Simulation summary

crystal & symmetry & functional & remark & total energy with respect to the R3m structure [meV per atom] \\
\hline
silicon carbide & P63/mmc, no. 194 & PBE & doubtful: it includes the strain energy of another functional's geometry & 31.64 \\